First-principles data

an optimally tuned hybrid (PBE-based) predicts that CuAl3As2Se2 (P-4m2) has a tuned share of exact exchange at short range of 27.8 % and a spread of the Wannier function that it's tuned on of 0.65 Å².

an optimally tuned hybrid (PBE-based) predicts that the calcium zinc oxide CaZnO2 (Pmc2_1, orthorhombic) has a tuned share of exact exchange at short range of 26.3 % and a spread of the Wannier function that it's tuned on of 1.06 Å².

an optimally tuned hybrid (PBE-based) gives MgZn3Se4 (P-43m) a tuned share of exact exchange at short range of 35.8 % and a spread of the Wannier function that it's tuned on of 2.74 Å².

an optimally tuned hybrid (PBE-based) predicts that gamma-TeO2 (P212121) has a tuned share of exact exchange at short range of 24.0 % and a spread of the Wannier function that it's tuned on of 0.95 Å².

an optimally tuned hybrid (PBE-based) gives kesterite-type Ag2ZnGeS4 a tuned share of exact exchange at short range of 27.3 % and a spread of the Wannier function that it's tuned on of 2.18 Å².

an optimally tuned hybrid (PBE-based) predicts that the copper beryllium gallium selenide CuBeGaSe3 (Cm, monoclinic) has a tuned share of exact exchange at short range of 26.1 % and a spread of the Wannier function that it's tuned on of 4.84 Å².

an optimally tuned hybrid (PBE-based) predicts that ordered Mg0.75Hg0.25Se (P-43m, cubic) has a tuned share of exact exchange at short range of 35.8 % and a spread of the Wannier function that it's tuned on of 3.14 Å².

an optimally tuned hybrid (PBE-based) gives hexagonal YGaO3 (P6_3cm, hexagonal) a tuned share of exact exchange at short range of 25.3 % and a spread of the Wannier function that it's tuned on of 1.05 Å².